## zinc-blende GaAs, O–H defect pair (O<sub>As</sub>–H<sub>i</sub>), total spin moment of 0 μB in the +2 charge state and 1 μB in the +1 charge state
HISS results
remark: one charge is never the lowest (negative U); one vibration describes it poorly; such values missed their lab check
S<sub>HR</sub> in charge state +2, from the geometry of charge state +1: 22
effective phonon frequency ħΩ for charge state +2 in the +2/+1 configuration coordinate diagram: 27 meV
S<sub>HR</sub> in charge state +1, from the geometry of charge state +2: 20
effective phonon frequency ħΩ for charge state +1 in the +2/+1 configuration coordinate diagram: 28 meV
emission FWHM at 0 K for electron capture in charge state +2: 0.10 eV